First-principles data

We ran GGA-PBEsol on Cu4MnSe4 in I-42m, no. 121 and found that its formation energy is -0.20 eV per atom.

We ran LDA on Zn3Hg5Se4Te4 in Cm and found that its calculated band gap is 0.00 eV.

We ran r²SCAN on Ag-site Cu in HfCo4Ag in F-43m, no. 216 (1 in 4) and found that its substitution energy is -0.18 eV.

When BaCo2N2 in I4/mcm, no. 140 is calculated with HSE, the calculated band gap is 0.00 eV.

When RbTlIn2Cl4 in P2/m, no. 10 is calculated with PET-MAD-S 1.6 (machine-learned potential), the shear modulus (Hill average) is 5.90 GPa, the Young's modulus (Hill average) is 16.01 GPa, the highest zone-centre vibration of the computed cell is 145.9 cm⁻¹, the Poisson's ratio (Hill average) is 0.357, the longitudinal speed of sound in a polycrystal is 2.546 km/s and the transverse speed of sound in a polycrystal is 1.200 km/s.

When neutral Se on the Ga site (site 4 of 4) in Ga4Se3S in C2/m, no. 12 (32-atom cell) is calculated with r2SCAN+rVV10, the calculated widest gap near the Fermi level is 0.734 eV and the calculated gap between filled and empty levels is 0.439 eV.

We ran GGA-PBEsol on In4Sn(101) surface in P4/nbm, no. 125 (9.2 Å film) and found that its work function is 4.02 eV.

We ran GGA-PBEsol on La2Cu3AuAs4 in C222, no. 21 and found that its lattice constant a is 6.189 Å, its lattice constant b is 6.221 Å and its lattice constant c is 9.687 Å.

When LaAlB2O6 in R-3, no. 148 is calculated with GGA-PBEsol, the static dielectric constant is 15.9.

When Zr4N4TeSe in C2/m, no. 12 is calculated with PET-OMAD-S (machine-learned potential), the bulk modulus is 146 GPa.

When Nb2TaV2Al in C2/m, no. 12 is calculated with SCAN (remark: doubtful: it includes the strain energy of another functional's geometry), the energy of mixing from Nb2V3Al and Nb2Ta3Al in the R-3m structure is -7.200 meV/atom.

We ran HSE on Cs2KMoBrCl5 in I4mm, no. 107 and found that its volume is 33.4 Å³ per atom.

We ran r²SCAN on P substituting for Se in Y4TeSe2 in R-3m (25% P) and found that its lattice constant a is 4.060 Å, its lattice constant c is 40.22 Å, its mean distance from the doped site to its 6 nearest neighbours is 2.789 Å and its change in volume per atom is -0.389 %.

When Cu2TiF6 in P-31m, no. 162 is calculated with MS1, the formation energy is -2.26 eV per atom.

When CoCuAl(100) surface in P21/m, no. 11 (15.4 Å film) is calculated with HSE03, the magnetic moment is 0.60 μB per atom.

When a neutral Si monovacancy (site 4 of 6) in GeSi6C in Pmm2, no. 25 (32-atom cell) is calculated with r²SCAN, the mean outward shift of the defect site's first shell of neighbours is -0.239 Å and the largest shift of a host atom is 0.478 Å.

When W2SnS4Se2 in Cm, no. 8 is calculated with PET-MAD-S 1.6+D3(BJ) (machine-learned potential), the bulk modulus is 48 GPa.

When neutral Ca on the La site in CaLa2Cu2Al7 in C2/m, no. 12 (36-atom cell) is calculated with r2SCAN+rVV10, the density of states within about 0.4 eV of the Fermi level is 0.390 states/eV per atom.

When YScIrZn in F-43m is calculated with optB86b-vdW, the density of states within about 0.2 eV of the Fermi level is 0.567 states/eV per atom and the mean Fermi velocity is 5.304 10⁵ m/s.

When Sn-site Bi in ζ-Cu10Sn3 in P63/m, no. 176 (1 in 6) is calculated with HSE, the substitution energy is 0.83 eV.

We ran GGA-PBEsol on Co6BSn2 in Fm-3m, no. 225 and found that its magnetic moment is 0.07 μB per atom.

We ran r²SCAN on Pt-site Cu (next to 2 B) in UPt4B in P6/mmm, no. 191 (12.5% Cu) and found that its density of states within about 0.4 eV of the Fermi level is 0.647 states/eV per atom, its spin polarisation near the Fermi level is 46.46 %, its net spin moment of the cell is 5.351 μB and its largest spin moment on one atom is 2.540 μB.

We ran r²SCAN on a neutral Ga monovacancy (site 1 of 2) in In4Ga3AlP8 in Cm, no. 8 (32-atom cell, from the pure elements) (remark: doubtful) and found that its formation energy is 4.50 eV.

When Bi2Te2Se(010) surface in P21/m, no. 11 (8.7 Å film) is calculated with HSE, the mean distance to the nearest neighbour is 2.806 Å, the distance between the film's outermost nuclei is 8.800 Å and the shortest distance between two atoms is 2.651 Å.

When Y4PdCu2Zn(11-20) surface in R-3m, no. 166 (12.2 Å film) is calculated with HSE (remark: doubtful: it includes the strain energy of another functional's geometry), the surface energy is 1.13 J/m².

When Al-site Mo (next to 6 Al and 6 Co) in Co2Al5 in P63/mmc, no. 194 (1 in 20) is calculated with SevenNet-0 (machine-learned potential), the substitution energy is 0.92 eV.

We ran r²SCAN on Sr2TiRuO6 in Fm-3m, no. 225 and found that its bulk modulus is 193 GPa.

We ran MS0 on AuCu3(110) surface in Pmmm, no. 47 (8.6 Å film) and found that its work function is 4.94 eV.

We ran HSE on Sc3Cu(100) surface in Pnma, no. 62 (9.2 Å film) and found that its calculated band gap is 0.00 eV.

We ran AM05 on a (101)-cut slab of Cu2Al5 (about 8 Å thick) (remark: doubtful) and found that its density of states within about 0.2 eV of the Fermi level is 0.340 states/eV per atom.

When RuNiCu(010) surface in Imm2, no. 44 (7.2 Å film) is calculated with GGA-PBEsol, the mean distance to the nearest neighbour is 2.478 Å, the distance between the film's outermost nuclei is 5.430 Å and the shortest distance between two atoms is 2.442 Å.

When Ga5N2P3(100) surface in Imm2, no. 44 (3.6 Å film) is calculated with HSEsol (remark: doubtful: it includes the strain energy of another functional's geometry), the surface energy is 0.65 J/m².